Computed values

Calculations on the (100) face of B5P2AsSb2 (C2, #5) (7.7 Å film) with SG4 yield an ionisation energy of 4.68 eV.
Calculations on the (10-10) face of GaBiTe2 (R-3m, #166) (7.6 Å film) with HISS yield an ionisation energy of 4.99 eV.
As measured, SiO2 (amorphous) has an ionisation energy of 9.4 eV. With DFT (LDA), we obtain for the (101) face of stishovite (silicon dioxide) (P42/mnm, #136) (9.0 Å film) an ionisation energy of 7.29 eV.
Calculations on the (010) surface of Ca2ZrSnS6 (P21/c) (3.5 Å film) with DFT-PBEsol yield an ionisation energy of 5.40 eV.
With TASK, we obtain for the (11-20) face of MgZn2P2 (P-3m1, #164) (5.9 Å film) an ionisation energy of 4.98 eV.
Calculations on the (100) face of rubidium trichlorostannate (P21/m, #11) (16.5 Å film) with HSEsol yield an ionisation energy of 6.45 eV.
As measured, TiO2 (anatase, I41/amd) has an ionisation energy of 7.3 eV (valence band maximum relative to vacuum). With DFT-HSE06, we obtain for the (010) surface of baddeleyite-type TiO2 (P21/c) (4.9 Å film) an ionisation energy of 7.71 eV.
With DFT-r2SCAN, we obtain for the (11-20) surface of RbScGeCl6 (P312) (10.0 Å film) an ionisation energy of 6.99 eV.
With DFT-PBEsol, we obtain for the (010) surface of K3BiO4 (P-1) (12.3 Å film) an ionisation energy of 4.99 eV.
With DFT (LDA), we obtain for the (11-20) face of RbMgIrCl6 (P312, #149) (9.4 Å film) an ionisation energy of 6.21 eV.
Calculations on the (11-20) face of LiUO3 (R3c, #161) (8.1 Å film) with DFT-r2SCAN yield an ionisation energy of 4.26 eV.
Calculations on the (10-10) face of Li3LaAs2 (P-3m1, #164) (11.2 Å film) with DFT-r2SCAN yield an ionisation energy of 4.05 eV.
Calculations on a sheet of Hf2ZrTiS8 (Pm, #6) (1 layer) with r2SCAN+D3(BJ) yield an ionisation energy of 6.57 eV.
With DFT-r2SCAN, we obtain for a neutral missing Si atom (v_Si) in a sheet of silicon ditelluride (24-atom cell) an ionisation energy of 5.13 eV.
Calculations on the (100) face of Sr5Se4Te (I4/m, #87) (19.9 Å film) with DFT-r2SCAN yield an ionisation energy of 4.60 eV.
Calculations on the (100) face of SrZnOTe (Cmc21, #36) (10.6 Å film) with DFT-HSE06 yield an ionisation energy of 5.28 eV.